DFT (r2SCAN) gives monoclinic Mg2ZnGa3 (space group Cm, no. 8) a worst-axis resistivity scaling figure of merit ρ0 × λ of 22.8 ×10⁻¹⁶ Ω m². DFT (r2SCAN) gives hexagonal Zr3CoNiAuAl3 (space group P-6, no. 174) a worst-axis resistivity scaling figure of merit ρ0 × λ of 264 ×10⁻¹⁶ Ω m².